Calculated properties

Compound	Symmetry	Case	Method	Remark	Result
(11$\bar{2}$4) YRh$_{2}$ surface	#194	-	r²SCAN	-	specific surface energy 1.89 J/m^2
B$_{2}$AsP	#115	-	HSE	-	calculated lowest direct bandgap 2.00 eV; calculated E$_{g}$^SOC 1.75 eV
(0001) ThPd$_{3}$ surface	#194	-	the study of adsorption in the RPA (on RPBE's orbitals and structures)	-	ΔE$_{RPA}$(top − best non-top site) for CO 0.03 eV
CaHgO$_{2}$	#166	-	HSE	-	calculated lowest direct bandgap 4.25 eV
ordered MgTe$_{0.8}$Se$_{0.2}$	#160	-	HSE06+D3	-	calculated band gap 1.61 eV
Ba5Bi2Te2	R3	-	HSE	-	calculated band gap 1.53 eV
Nd$_{3}$MgAlS$_{7}$	#173	P$_{S}$ defect	the study of a defect (r2SCAN, against HSE06's band edges)	-	ΔH$_{f}$ of the defect at E$_{F}$ = E$_{VBM}$ + E$_{g}$/2 in its most favorable growth limit 1.19 eV
CdSb32O47	P1	-	r2SCANh	-	calculated band gap 1.90 eV
orthorhombic perovskite NdScO$_{3}$	-	-	r²SCAN	-	ε$_{∞}$ 4.53; min. optical phonon freq. (Γ point) 91 cm^-1; highest Γ-point phonon frequency including LO–TO splitting 670 cm^-1
Cs3Cu3Sb2O8	R-3m	(0001) surface	r²SCAN	may be polar	specific surface energy 0.56 J/m^2
Ba7I2F12	P-6	-	r²SCAN	-	calculated lowest direct bandgap 5.20 eV
(011) YAgZrF$_{8}$ surface	#15	-	r²SCAN	-	specific surface energy 0.53 J/m^2
Na$_{3}$LiMo$_{6}$Se$_{8}$	#2	neutral Vac$_{Se}$ defect, in the selenium-rich limit	r²SCAN	-	formation energy E$_{f}$ 3.47 eV
TlGa$_{2}$N$_{3}$	#36	-	r²SCAN	-	calculated lowest direct bandgap 0.58 eV
TlCo3S5	P21/m	-	r2SCAN+rVV10	-	net magnetic moment μ 0.00 μB/atom
Sr$_{3}$MgGeTe$_{2}$	#129	-	r2SCAN+rVV10	-	heat of formation -1.41 eV/atom
Sn7Ge15IrO44(AsO4)	P1	-	r²SCAN	-	K$_{0}$ 77 GPa
Lu2O3	Ia-3	(111) surface	r²SCAN	-	specific surface energy 1.17 J/m^2
In$_{2}$SeS$_{2}$	#8	-	the study of doping limits (r2SCAN+rVV10, against HSE06's band edges)	-	p-type doping limit above the VBM 0.44 eV; upper limit of the Fermi level under n-type doping, measured down from the CBM -0.50 eV
Zr$_{4}$CN$_{3}$	#194	-	r²SCAN	-	average volume per atom 12.3 Å³/atom
NaH	Pm-3m	-	r2SCAN+rVV10	-	surface energy of the most stable (111) termination 0.18 J/m^2
Sn$_{4}$Nb$_{8}$W$_{5}$O$_{39}$	#75	N$_{O}$ defect	the study of a defect (r2SCAN, against HSE06's band edges, with one trapped carrier's self-interaction removed)	-	ΔH$_{f}$ of the defect at E$_{F}$ = E$_{VBM}$ + E$_{g}$/2 in its most favorable growth limit 2.50 eV
Sn(SeO$_{3}$)$_{2}$	#205	-	r2SCAN+rVV10	-	shear modulus μ 27 GPa; Young's modulus E 68 GPa
(011) ZnO surface	#63	-	r²SCAN	-	specific surface energy 1.06 J/m^2
Na12Nb4O15(O2)	P1	-	r²SCAN	-	crystallographic density D$_{x}$ 3.80 g/cm³; energy above the convex hull of competing phases 48 meV per atom; cohesive energy E$_{c}$ 4.95 eV/atom
(10$\bar{3}$) Ba$_{2}$Cd$_{3}$O$_{5}$ surface	#12	-	r²SCAN	-	IP 4.33 eV
Rb$_{5}$Ca$_{2}$Y$_{2}$TaO$_{10}$	#12	-	r²SCAN	-	average volume per atom 16.5 Å³/atom
RbNbSe$_{2}$	#194	-	r2SCAN+rVV10	-	heat of formation -1.16 eV/atom
spinel Si$_{3}$N$_{4}$	-	-	r2SCAN+rVV10	-	net magnetic moment μ 0.00 μB/atom
In(SeO$_{4}$)(OH)	#19	-	HSE06+D3	-	calculated lowest direct bandgap 4.71 eV; calculated E$_{g}$^SOC 4.65 eV; crystallographic density D$_{x}$ 4.66 g/cm³; energy above the convex hull of competing phases -25 meV per atom
ordered Sr$_{0.25}$Ca$_{0.75}$Se	#65	-	HSE	-	calculated lowest direct bandgap 2.97 eV; calculated E$_{g}$^SOC 2.83 eV
Ga$_{9}$As$_{8}$N	#1	-	r²SCAN	-	shear modulus μ 50 GPa; Young's modulus E 124 GPa